Crystal; Symmetry; Case; Functional; Remark; Substitution energy E_sub [eV]
BeZn5S3Se3; Cm, No. 8; Te_S (site 2 of 3), 1 in 9; DFT-PBEsol; doubtful: it relaxed to a cell whose proportions differ from the given one's by over 8%; 1.10
Zr-In-Pb compound Zr5InPb3; P63/mcm, No. 193; Hg_In, 1 in 4; PET-OMat-S (machine-learned potential); -; 0.12
D019 Ti3Sn; P63/mmc; Ga substituting for Sn, 1 in 6; DFT-PBEsol; -; 0.10
La2SiO5; P21/c; Ti substituting for La (8-fold site), 1 in 8; r²SCAN+D3(BJ)-ATM; doubtful: it includes the strain energy of another functional's geometry; 3.95
NaPt3O4 (sodium platinum oxide); Pm-3n, No. 223; P_O, 1 in 16; DFT-HSE06; doubtful: it includes the strain energy of another functional's geometry; 2.46
Ti-Au compound TiAu4; C2/m, No. 12; As_Au, 1 in 24; DFT-PBEsol; -; 1.06
carborundum; P3m1, No. 156; B_C (site 5 of 5), 1 in 20; DFT-HSE06; doubtful; 2.55
LiBa5Nb4O15 (lithium barium niobium oxide); R-3m, No. 166; F_O (site 1 of 3), 1 in 15; r²SCAN+D3(BJ); -; 0.48